Simulation summary

1. D022 HfAl3: PBEsol computed bandgap 0.00 eV